With HISS, we obtain for orthorhombic diplatinum silicide (Immm) a density of states within about 0.2 eV of the Fermi energy of 0.243 states/eV per atom and a Fermi-surface average of v_F of 10.62 10⁵ m/s.